Compound  Space group  System  Functional  Result
La6 Si1 Te5  P-3m1  (01-14)-oriented surface  r2SCAN  adsorption energy of intact H2 (r²SCAN) -0.14 eV
Al1 Co6 Mn5  Cmmm  -  r2SCAN  modulus of elasticity in shear 126 GPa; tensile modulus 313 GPa
Al2 Fe1 Os1 Ta2  P2_1/m  (1 0 -1)-oriented surface  r2SCAN  surface energy σ 2.61 J m⁻²
Cl1 F2 Sc1  Cmcm  (0 1 0)-oriented surface  r2SCAN+rVV10  semilocal ionisation potential IP = E_vac − E_V 8.52 eV; semi-local DFT electron affinity (EA) 3.87 eV
As2 F6 Hg6 S2 Si1  P3m1  -  r2SCAN+rVV10  net spin moment 0.00 μB per atom
Al13 Na1 Te20 Zn1  P1  V(Al) (q = 0) center  r2SCAN  M_tot(with vacancy) − M_tot(pristine) 1 μB
Al2 P4 Si1 Zn1  I-42m  -  r2SCAN  volumetric mass density 2.85 g/cm^3; decomposition energy ΔE_d (compound minus competing phases) 5 meV per atom; crystal binding energy relative to isolated atoms 3.93 eV/atom
Co1 Ge47 Ti47 V1  Pm  -  r2SCAN  average volume per atom 15.9 A^3/atom